First-principles data

alpha-Al2O3 in R-3c, Mg on Al's site next to Mg on Al's site, charge +1, spin 3/2, about C1 symmetry, nucleus: O with 4 Al at 1.87 to 2.03 Å, 3.84 Å from the atom with the most spin; HSE06 (remark: the ground state is unsure); ¹⁷O principal hyperfine coupling constant (smallest in magnitude): 1.80 MHz; ¹⁷O HFC principal value A$_{ii}$ (second largest in magnitude): 1.90 MHz; ¹⁷O A-tensor eigenvalue of largest magnitude: -12.1 MHz; core-polarization contribution to the ¹⁷O isotropic hyperfine coupling constant: 3.88 MHz